Calculated properties

With band alignment in G0W0 (on r2SCAN's bands), we obtain for the (0001) surface of zirconium nitride chloride (ZrNCl) (space group P-3m1) an IP (G0W0, most stable surface) of 9.34 eV and a G0W0 electron affinity of 6.67 eV.